DFT results

Σ11 (995)/(-3 -3 13) ATGB (tilt axis [1-10]) in fcc-Cu; DFT-PBEsol (remark: the same calculation in r2SCAN missed its lab check; may depend on the cell's size); σGB (grain boundary energy): 0.712 J/m^2
amorphous In-Ga-Zn-O (In:Ga:Zn = 2:1:1), Zn atom (bonded to 4 O; 3.98 Å from the defect) at an O vacancy holding one H (charge -1; as H on metal; the missing O was bonded to 3 In and 1 Zn; nearest metals Zn at 1.8 Å, In at 2.2 Å, In at 2.7 Å, In at 2.8 Å and In at 3.4 Å); DFT-r2SCAN (remark: not checked against measurements; a learned potential made the glass; it may ionize in a larger cell; metals trap two of the electrons, and in HSE06 such forms are almost never as stable as charge +1; without the cell's charged background, about 0.2 eV higher per unit of positive charge; with the core hole its sign may differ); Zn 1s BE shift (initial state only) vs. mean Zn BE of the defect-free film: -0.23 eV; ΔEB(Zn 1s, initial state) with respect to the same site in the defect-free cell: -0.36 eV
clean (100) facet of the cubic polymorph of TaN (distorted structure), Si atom (bonded to 2 C and 2 N, and to N of the surface) of intact adsorbed SiMe2(NMe2)2, coverage 0.65 per nm²; RPBE ΔSCF on r2SCAN+rVV10 geometries (remark: not checked against measurements; the thin slab distorts; the surface is metastable, as it has a lower form; partly dissociated, with a bond stretched by over 18%; the slab is probably too thin, so it may be 0.4 eV off); core-level Si 2p3/2 binding-energy shift (relative to Si bonded to 2 N and 2 C in gaseous SiMe2(NMe2)2, after adding the adsorbate-free surface's work function): -0.95 eV
HfO2:Ba (3.12 cat%) in the monoclinic P21/c phase with compensating V_O on 1.56% of sites, stress-free, one quasi-random Hf31BaO63 cell; r2SCAN+rVV10 (remark: not checked against measurements); tr(ε∞)/3: 4.57
wurtzite AlN with Mg on 16.7% of the cation sites and Ge on 16.7% of the cation sites, stress-free, one quasi-random Al32Mg8Ge8N48 cell; r2SCAN+rVV10 (remark: this method missed its lab check); ε∞ (E ⊥ c): 4.44; ε∞ (E ∥ c): 4.62
ruthenium (P63/mmc), substitutional bromine impurity (BrRu); RPBE + defect scattering theory; Tr(Δρ0)/(3c) (c → 0): 10.5 μΩ cm per at.%
theta-Al2O3 (C2/m), N on O's site next to a vacancy of Al, in its lowest form at each charge; DFT-r2SCAN (remark: not checked against measurements); relaxation volume ΔV_rel of the +1 charge state, Fermi energy at the valence band edge: 1.2 Å³; V_rel (q = +1, EF = CBM): 8.4 Å³
reaction of [Cu(H2O)4]⁺ with NH2OH in water to give [Cu(NH2OH)(H2O)3]⁺ and H2O, ligand, in any protonation state: hydroxylamine; PBE0-D3(BJ)/SMD//B3LYP-D4 with no outer waters (remark: the same calculation in ωB97M-V/SMD missed its lab check; the method's mean absolute error on like measurements is 8.8 log units); log K for binding at 25 °C: 5.7